DFT results

Ba2CuO2Br (R-3m, No. 166) by MS2 => electron effective mass m* 0.87 mₑ